Simulation summary

Within HSE06 on r²SCAN geometries, an O atom (bonded to 4 In; 3.36 Å from the defect) at interstitial H (charge -1; as a hydroxyl; nearest metals Ga at 2.5 Å, In at 2.6 Å, In at 2.9 Å, Ga at 2.9 Å and In at 3.0 Å) in amorphous InGaZnO4 of low density (5.24 g/cm³) (remark: such values missed their lab check; a learned potential made the glass; metals trap two of the electrons, and in HSE06 such forms are almost never as stable as charge +1; includes a lasting rearrangement of the glass; the sign means little, as η is near 1) is found to have a C_Q (e²qQ/h) of ¹⁷O of 3.75 MHz.
Within HSE06 on r²SCAN geometries, an O atom (bonded to 1 In, 1 Ga and 1 Zn; 2.99 Å from the defect) at an O vacancy (charge +2; the missing O was bonded to 1 In, 1 Ga and 2 Zn; nearest metals Zn at 1.9 Å, In at 2.4 Å, Zn at 2.8 Å, Ga at 2.8 Å and Ga at 3.6 Å) in amorphous In-Ga-Zn-O (In:Ga:Zn = 2:1:1) (remark: such values missed their lab check; a learned potential made the glass; includes a lasting rearrangement of the glass) is found to have a C_Q (e²qQ/h) of ¹⁷O of 5.70 MHz.